According to r2SCAN+rVV10, the etch step (*O)3ZrF + H2O(g) → (*O)2ZrF(OH)···*OH (H2O adding across the Zr-O back bond; Zr in place of the reacting Si atom) on OH-terminated SiO2(101) (α-cristobalite, single silanols, 4.9 OH nm⁻²) (in-plane cell area of 1.63 nm²) has a zero-point correction to the activation barrier (from the adsorbed state) of -0.13 eV, a zero-point correction to the transition-state energy (relative to the separated reactants) of -0.02 eV, a zero-point correction to the adsorption energy before reaction of 0.11 eV and a zero-point correction to the reaction energy (from the separated reactants to the product) of 0.08 eV.

At the r2SCAN+rVV10 level, the reaction SiCl4(g) → SiCl3* + Cl* (dissociative adsorption; SiCl3 goes to the Ge atom and Cl to the Si atom) at neighbouring atoms of two dimers in one row (bare Si and bare Ge) on otherwise hydrogen-covered silicon (001)-(2×1) surface (surface supercell of 2.36 nm²) shows a zero-point correction to the activation barrier (from the adsorbed state) of -0.01 eV, a zero-point correction to the transition-state energy (relative to the separated reactants) of 0.00 eV, a zero-point correction to the adsorption energy before reaction of 0.01 eV and a zero-point correction to the reaction energy (from the separated reactants to the product) of 0.03 eV.

According to r2SCAN+rVV10, the reaction H* + H* → H2(g) (recombinative desorption) at the two atoms of one dimer (Ge-H and Ge-H) on H-terminated Ge(001)-(2×1) under +1.5% in-plane strain (surface supercell of 2.64 nm²) has a zero-point correction to the activation barrier of -0.12 eV and a zero-point correction to the reaction energy (to the separated products) of -0.13 eV.

At the r2SCAN+rVV10 level, the reaction Ge2H6(g) + H* → GeH3* + GeH4(g) (exchange with a surface group; the molecule's Ge atom gives one of its own H atoms to the leaving group, and takes the surface's) at a surface Si atom on H-terminated Si(001)-(2×1) under +3.0% in-plane strain (surface supercell of 2.51 nm²) shows a zero-point correction to the activation barrier (from the adsorbed state) of -0.09 eV, a zero-point correction to the transition-state energy (relative to the separated reactants) of -0.07 eV, a zero-point correction to the adsorption energy before reaction of 0.02 eV and a zero-point correction to the reaction energy (from the separated reactants to the separated products) of -0.02 eV.

At the r2SCAN+rVV10 level, the reaction NH3(g) → NH2* + H* (dissociative adsorption) at two neighbouring top atoms (bare C and bare C) on 4H-SiC(000-1) with all other sites capped by H (surface supercell of 0.98 nm²) shows a zero-point correction to the activation barrier (from the adsorbed state) of -0.12 eV, a zero-point correction to the transition-state energy (relative to the separated reactants) of 0.05 eV, a zero-point correction to the adsorption energy before reaction of 0.17 eV and a zero-point correction to the reaction energy (from the separated reactants to the product) of 0.12 eV.

According to r2SCAN+rVV10, the reaction H* + H* → H2(g) (recombinative desorption) at two neighbouring top atoms (Ga-H and Ga-H) on H-covered GaN(0001), with one In atom in the nearest like top site that isn't bonded to the site (H on three top atoms in four, 1.05 nm² cell) has a zero-point correction to the activation barrier of -0.08 eV and a zero-point correction to the reaction energy (to the separated products) of -0.14 eV.

At the r2SCAN+rVV10 level, the reaction N-AlMe2* + N → N-AlMe(CH2)* + NH (hydrogen abstraction by a radical; following N-H* + AlMe3 → N-AlMe2* + CH4; the grafted Al is bonded to one N and one NH2 of the surface) on AlN(10-10) passivated with one NH2 group per top-layer Al and one H atom per top-layer N (simulation cell of area 0.93 nm²) shows a zero-point correction to the activation barrier (from the adsorbed state) of -0.17 eV, a zero-point correction to the transition-state energy (relative to the separated reactants) of -0.16 eV and a zero-point correction to the reaction energy (from the separated reactants to the separated products) of -0.15 eV.

At the r2SCAN+rVV10 level, the reaction Cl* + SiMe3* → SiMe3Cl (ligand's removal by a reducing agent's fragment; following SiMe3Cl → SiMe3* + Cl*; the grafted Si is bonded to three Mo of the surface) on uncovered Mo(110) surface (surface supercell of 1.12 nm²) shows a zero-point correction to the activation barrier of 0.01 eV and a zero-point correction to the reaction energy (to the separated products) of 0.03 eV.